First-principles data

| crystal | space group | method | hole mass (harmonic mean over directions) [m_e] |
|---|---|---|---|
| lead tin telluride (Pb7SnTe8) | P4/mmm, tetragonal | v2-sregTM | 0.100 |